Computed values

| Crystal | Symmetry | Case | Functional | Remark | Result |
|---|---|---|---|---|---|
| bare (010)-oriented β-Ga2O3 surface | - | C atom (in C6H16NSi; bonded to H, N and 2 C; C-N 1.51 Å, C-C 1.52 to 1.53 Å) of reacted SiH3(NiPr2) (split into C6H16NSi (on Ga and O) and H (on Ga)), coverage 0.73 per nm² | r2SCAN on r2SCAN+rVV10 geometries | the surface is metastable, as it has a lower form; other products may be lower | Bader effective charge of carbon in the ground state 0.30 e; C Bader charge (core-hole state, incl. hole charge) -0.77 e; change in adsorbate Bader electron population from the ground state to the core-hole state (overestimates electron transfer) 0.18 |
| hydroxyl-covered hexagonal La2O3(0001) bearing 10.0 OH groups per square nanometer | - | C atom (in C6H18N3Ta; bonded to 3 H and N; one of 6 alike) of the adsorbed product of the step O-H* + O-Ta(NMe2)4* → (O)2Ta(NMe2)3* + HNMe2 (earlier: Ta(NMe2)5 binds at O-H and loses NMe2 as HNMe2), coverage 0.83 per nm² | r2SCAN on r2SCAN+rVV10 geometries | one of several forms of this termination; the surface is metastable, as it has a lower form; the product may have lower forms | Bader effective charge of carbon in the ground state 0.35 e; range of initial-state C 1s core-level shifts among like atoms (max − min) 0.37 eV |
| hydroxylated anatase TiO2(001) slab with 4.7 terminally bound OH per nm² of surface | - | C atom (in C2H8N, which has no bond to the surface; bonded to 3 H and N; one of 2 alike) of reacted HNMe2 (turned into C2H8N (with H from the slab, with no bond to the surface)), coverage 0.78 per nm² | r2SCAN on r2SCAN+rVV10 geometries | the real surface's full reconstruction is left out; other products may be lower | Bader effective charge of carbon in the ground state 0.42 e; C Bader charge (core-hole state, incl. hole charge) -0.74 e; change in adsorbate Bader electron population from the ground state to the core-hole state (overestimates electron transfer) 0.09; range of initial-state C 1s core-level shifts among like atoms (max − min) 0.05 eV |
| chlorinated α-Al2O3(0001) surface with 5.1 nm⁻² terminal Cl and 5.1 nm⁻² bridging OH | - | C atom (in C4H12NSi; bonded to 2 H, N and C; one of 2 alike) of the adsorbed product of the step O-H* + SiH2(NEt2)2 → O-SiH2(NEt2)* + HNEt2, coverage 0.73 per nm² | r2SCAN on r2SCAN+rVV10 geometries | the product may have lower forms | Bader effective charge of carbon in the ground state 0.30 e; C Bader charge (core-hole state, incl. hole charge) -0.78 e; change in adsorbate Bader electron population from the ground state to the core-hole state (overestimates electron transfer) 0.16; range of initial-state C 1s core-level shifts among like atoms (max − min) 0.07 eV |
| Rh | Fm-3m | cleavage through a sheet of interstitial C in the (111) plane, 4.0 C per nm² or 1 per 4 primitive cells of the plane, neutral cell, cut between atomic planes 2.19 Å apart, with C in the crystal before cleaving | DFT-r2SCAN | r2SCAN probably overstates the clean faces' magnetism | C Bader charge -0.56 e; minimum C-Rh distance 2 angstrom; expansion perpendicular to the sheet 0.23 angstrom |
| bare Cu2O(111) | - | C atom (bonded to O and Mo, and to Cu of the surface) of intact adsorbed Mo(CO)6, coverage 0.81 per nm² | r2SCAN on r2SCAN+rVV10 geometries | another termination may be more stable; the surface is metastable, as it has a lower form; partly dissociated, with a bond stretched by over 18%; includes a rearrangement of the slab; a bond of the surface opens; less sure, as electrons probably drifted into a level that the hole pulls down | C Bader charge (core-hole state, incl. hole charge) 0.13 e; change in adsorbate Bader electron population from the ground state to the core-hole state (overestimates electron transfer) 0.58 |
| 4H-SiC | P6_3mc | Mg on the Si site next to a C self-interstitial (Mg_Si–C_i), 4H polytype, charge -2, on the Si site with 4 C at 1.88 to 1.89 Å and the C site with 4 Si at 1.88 to 1.90 Å | DFT-r2SCAN | - | Bader partial charge q on one carbon atom lying 3.9 Å from the defect center -2.73 e; average partial charge from Bader analysis of 2 silicon atoms 3.9 Å away from the defect center 2.74 e |
| Ru(0001)-(2×2) with 0.25 ML of O in hcp sites | - | C atom (bonded to 2 H, N and C; one of 2 alike) of intact adsorbed HNEt2, coverage 0.99 per nm² | r2SCAN on r2SCAN+rVV10 geometries | - | Bader effective charge of carbon in the ground state 0.33 e; C Bader charge (core-hole state, incl. hole charge) -0.78 e; change in adsorbate Bader electron population from the ground state to the core-hole state (overestimates electron transfer) 0.32 |